First-principles data

With HSE06, we obtain for Co_i in wurtzite beryllium monoxide [P63mc] (remark: a lower state may be missing; less sure for a partly filled d or f shell; the host's gap may be too narrow; this method missed its lab check) an ε(+/0) − Ev of 6.67 eV, an Ec − ε(+/0) of 2.90 eV, an ε(0/−) − Ev of 7.24 eV and an Ec − ε(0/−) of 2.33 eV. Calculations on Si_O in cuprite (red copper oxide) with HSE06 (remark: spin-orbit coupling matters here, and is left out) yield an ε(+/0) − Ev of 0.61 eV, an Ec − ε(+/0) of 1.42 eV, an ε(0/−) − Ev of 0.93 eV, an Ec − ε(0/−) of 1.10 eV, an ε(−/2−) − Ev of 1.56 eV and an Ec − ε(−/2−) of 0.48 eV. Calculations on Ce_C in cubic diamond (carbon) with G0W0 from r2SCAN + r2SCAN relaxation energies (remark: not converged with the cell's size; less sure for a partly filled d or f shell; the host's gap may be too narrow; a doubtful quasiparticle; not checked against measurements) yield an ε(+/0) − Ev of 1.79 eV. With rev-vdW-DF2, we obtain for Cd_B in free-standing monolayer h-BN (remark: such values missed their lab check) an ε(+/0) − Ev of -0.35 eV, a vacuum-aligned ε(+1/0) of -6.32 eV, an ε(0/−) − Ev of 1.67 eV and a vacuum-aligned ε(0/-1) of -4.30 eV. Calculations on Cl_C in 3C-carborundum [F-43m] (in its lowest form at each charge) with r²SCAN (remark: not checked against measurements) yield an ε(3+/2+) − Ev of 1.04 eV, a pressure coefficient of the (+3/+2) charge transition level with respect to the valence band edge of 0 meV/GPa and a linear pressure coefficient of E_CBM − ε(+3/+2) of -3 meV/GPa. With rev-vdW-DF2, we obtain for zinc atom replacing tin in a free-standing 1T-SnSe2 monolayer (remark: a shallow level, mostly set by the cell's size; depends on the cell's size; the same atoms are lower as another defect; such values missed their lab check) an ε(2+/+) − Ev of -0.16 eV, an Ec − ε(2+/+) of 0.87 eV and a vacuum-aligned ε(+2/+1) of -6.33 eV. Calculations on Ga_Si in zinc-blende GeSi [F-43m] with r2SCAN with HSE06 band edges + a hydrogenic model with r2SCAN's band mass (remark: this method missed its lab check) yield an ε(0/−) − Ev of 0.03 eV and an Ec − ε(0/−) of 1.06 eV. Calculations on N substituting for Se in free-standing monolayer 2H-WSe2 with dielectric-dependent range-separated hybrid r2SCAN (remark: such values missed their lab check) yield an ε(0/−) − Ev of 1.10 eV, an Ec − ε(0/−) of 1.47 eV and a vacuum-aligned ε(0/-1) of -4.66 eV. With G0W0 from r2SCAN + r2SCAN relaxation energies, we obtain for interstitial Ru in wurtzite AlN [P63mc] (remark: a lower state may be missing; less sure for a partly filled d or f shell; an unsure finite-size correction; the host's gap may be too narrow; not converged with the cell's size; not checked against measurements) an ε(3+/2+) − Ev of 0.84 eV and an ε(2+/+) − Ev of 3.64 eV. Calculations on Mo_i in monoclinic zirconium(IV) oxide with HSE06 (remark: a lower state may be missing; less sure for a partly filled d or f shell; a charge may not be stable; the host's gap may be too narrow; this method missed its lab check) yield an ε(5+/4+) − Ev of 1.72 eV, an Ec − ε(5+/4+) of 3.54 eV, an ε(4+/3+) − Ev of 1.88 eV and an Ec − ε(4+/3+) of 3.38 eV. With r2SCAN+rVV10, we obtain for F on S's site beside a vacancy of S across the layer in free-standing monolayer 2H-MoS2 (remark: such values missed their lab check) an ε(+/0) − Ev of 0.61 eV, an Ec − ε(+/0) of 1.16 eV, a vacuum-aligned ε(+1/0) of -5.55 eV, an ε(0/−) − Ev of 1.67 eV, an Ec − ε(0/−) of 0.09 eV and a vacuum-aligned ε(0/-1) of -4.49 eV. With dielectric-dependent range-separated hybrid r2SCAN, we obtain for Ge on Mo's site in free-standing monolayer 2H-MoSe2 (remark: such values missed their lab check) an ε(+/0) − Ev of 0.48 eV, an Ec − ε(+/0) of 1.96 eV, a vacuum-aligned ε(+1/0) of -5.51 eV, an ε(0/−) − Ev of 1.32 eV, an Ec − ε(0/−) of 1.12 eV and a vacuum-aligned ε(0/-1) of -4.67 eV. Calculations on As_O in monoclinic gallium sesquioxide (on the O site with 4 Ga neighbours at a mean 2.01 Å, net spin 0 μB at charge +5 and 1 μB at charge +4) with HSE06 (remark: it has rearranged away from the named sites; the same atoms are lower as another defect; one charge is never the lowest (negative U); an unsure charge correction) yield an ε(5+/4+) − Ev of 2.43 eV and an Ec − ε(5+/4+) of 1.78 eV. Calculations on Sn on P's site in In4AsP3 [P-43m] (an ordered alloy) with HSE06 (remark: not checked against measurements) yield an ε(+/0) − Ev of 0.19 eV, an Ec − ε(+/0) of 0.95 eV, an ε(0/−) − Ev of 0.47 eV and an Ec − ε(0/−) of 0.67 eV. Calculations on La_Hf in CdI2-type hafnium(IV) sulfide with r2SCAN+rVV10 with HSE06 band edges (remark: not converged with the cell's size; a charge may not be stable; less sure for a partly filled d or f shell; this method missed its lab check) yield an ε(3+/−) − Ev of 0.12 eV and an Ec − ε(3+/−) of 1.73 eV. Calculations on N occupying the oxygen site in amorphous 2:3:1 In-Ga-Zn oxide (at an O site originally bonded to Ga at 1.83 Å, In at 2.01 Å, In at 2.33 Å) with r²SCAN (remark: a learned potential made the glass; not checked against measurements, and a related check on crystals missed; one site in one model) yield an ε(+/−) − Ev of 0.74 eV. Calculations on P_O in cubic dysprosium sesquioxide with DD-RSH-CAM (remark: an unsure finite-size correction; the host's gap may be too wide; this method missed its lab check; 4f levels left out) yield an ε(5+/+) − Ev of 3.43 eV and an Ec − ε(5+/+) of 3.31 eV. Calculations on Zr on Hf's site next to a vacancy of O in monoclinic HfO2 [P21/c] (on the O site with 4 Hf neighbours at a mean 2.20 Å, net spin 1 μB at charge -1 and 0 μB at charge -2) with DD-r2SCAN (remark: the spin is unsure) yield an ε(−/2−) − Ev of 6.15 eV and an Ec − ε(−/2−) of 0.43 eV. With HSE06, we obtain for Li adatom on freestanding monolayer 1T-PtSe2 (remark: such values missed their lab check) an ε(+/0) − Ev of 1.35 eV, an Ec − ε(+/0) of 0.63 eV, a vacuum-aligned ε(+1/0) of -4.78 eV, an ε(0/−) − Ev of 1.85 eV, an Ec − ε(0/−) of 0.13 eV and a vacuum-aligned ε(0/-1) of -4.29 eV. With DD-RSH-CAM, we obtain for W_i in fluorite ceric oxide (remark: a lower state may be missing; spin-orbit coupling matters here, and is left out; less sure for a partly filled d or f shell; r2SCAN misplaces the host's 4f levels; an unsure finite-size correction; a charge may not be stable; this method missed its lab check) an ε(6+/5+) − Ev of 2.12 eV and an Ec − ε(6+/5+) of 3.01 eV. Calculations on Pt on Ga's site in CuAu-ordered GaAlAs2 [P-4m2] (an ordered alloy) with DD-RSH-CAM (remark: spin-orbit coupling matters here, and is left out; less sure for a partly filled d or f shell) yield an ε(+/0) − Ev of 0.39 eV, an Ec − ε(+/0) of 1.65 eV, an ε(0/−) − Ev of 0.86 eV, an Ec − ε(0/−) of 1.17 eV, an ε(−/2−) − Ev of 1.56 eV and an Ec − ε(−/2−) of 0.47 eV. Calculations on B_N in tritantalum pentanitride [Cmcm] (on the 4c site with 4 Ta neighbours at a mean 2.14 Å) with HSE06 yield an ε(5+/2+) − Ev of 1.76 eV, an Ec − ε(5+/2+) of 0.51 eV, an ε(2+/0) − Ev of 2.09 eV and an Ec − ε(2+/0) of 0.18 eV. Calculations on Sb substituting for Te in free-standing monolayer 2H-MoTe2 with r2SCAN+rVV10 with spin–orbit coupling (remark: such values missed their lab check) yield an ε(0/−) − Ev of 0.31 eV, an Ec − ε(0/−) of 0.73 eV and a vacuum-aligned ε(0/-1) of -4.64 eV. Calculations on Zn_Al in sapphire (aluminum(III) oxide) (in its lowest form at each charge) with HSEsol (remark: not checked against measurements) yield an ε(0/−) − Ev of 1.06 eV, a pressure coefficient of the (0/-1) charge transition level with respect to the valence band edge of 9 meV/GPa and a linear pressure coefficient of E_CBM − ε(0/-1) of 41 meV/GPa.